First-principles data

| Crystal | Case | Functional | Remark | Result |
|---|---|---|---|---|
| MeOH adsorbate on a clean InAs(110) surface | undissociated, 0.64 molecules/nm² | r2SCAN+rVV10 | this method missed its lab check | adsorption energy (negative if bound) -0.93 eV |
| SiH4 adsorbate on the silicon-terminated (110) face of Mo3Si already covered by 8.9 additional silicon atoms per square nanometer | A = 1.35 nm² | rev-vdW-DF2 | this method missed its lab check on clean surfaces | adsorption energy E_ads (negative = bound) -0.28 eV |
| adsorbed NH3 on the iridium (211) surface already bearing 1.6 methylcyclopentadienyl groups per square nanometer | A = 1.82 nm² | r2SCAN+rVV10//rev-vdW-DF2 | the same calculation in rev-vdW-DF2 missed its lab check on clean surfaces | adsorption energy E_ads (negative = bound) -1.34 eV |
| NbBr5 adsorbed on the CH3-precovered Si-terminated NbSi2(10-12) surface (6.5 CH3/nm²) | A = 1.53 nm² | optB88-vdW//rev-vdW-DF2 | the same calculation in rev-vdW-DF2 missed its lab check on clean surfaces; the surface itself rearranges; includes a transfer of charge that depends on the cell, and is probably overstated; it may split as it lands; may include a further rebuilding of the surface | adsorption energy E_ads (negative = bound) -1.26 eV |
| GaAs(110) with one OH on each top Ga and one H on each top As, with adsorbed O2 | undissociated, 0.74 molecules/nm² | rev-vdW-DF2//r2SCAN+rVV10 | not checked against measurements; the surface is metastable, as it has a lower form; a bond of the surface opens | adsorption energy (negative if bound) -0.71 eV |
| SiCl3OCH(CH2N(CH3)2)(CH3)* on NiSi(010), Ni/Si termination, axis setting b < a < c | - | optB88-vdW//rev-vdW-DF2 | the same calculation in rev-vdW-DF2 missed its lab check; the surface itself rearranges | adsorption energy E_ads (negative = bound) -1.46 eV; formation energy (against CH4(g), NH3(g), H2O(g), SiH4(g), HCl(g) and H2(g)) -0.49 eV |
| H2O2 adsorbed on Rh(111) precovered with 1.9 (EtCp) per nm² | 1.57 nm² cell | r2SCAN+rVV10//rev-vdW-DF2 | the same calculation in rev-vdW-DF2 missed its lab check on clean surfaces; the slab's lower magnetic state isn't used | adsorption energy E_ads (negative = bound) -0.75 eV |
| SiHCl3 adsorbed on the CH2CHCH2-precovered Si-terminated NiSi2(111) surface (5.2 CH2CHCH2/nm²) | A = 1.15 nm² | RPBE//rev-vdW-DF2 | the same calculation in rev-vdW-DF2 missed its lab check on clean surfaces; the surface itself rearranges; the layer has a lower arrangement that the search missed; the search may have missed a lower arrangement of the layer | adsorption energy E_ads (negative = bound) 0.18 eV; coverage-induced change in adsorption energy from the clean surface (positive if weaker) -0.05 eV |